{"compound": "Cs2YbCl4", "space_group": "I4/mmm, no. 139", "system": "pressurized to 3 GPa", "method": "DFT (LDA)", "theoretical band gap [eV]": 0.60}